Calculated properties

Q: What does r²SCAN+rVV10 give for a C atom (bonded to 3 H and In; C-In 2.21 Å; one of 2 alike) of intact adsorbed InMe3 on β-Si3N4(10-10) with 4.5 NH2 and 4.5 NH per nm² (coverage 0.76 per nm²)?
A: The bond length d(C-H) is 1.09 angstrom and the height relative to the topmost heavy atom of the surface before adsorption is 1.0 angstrom.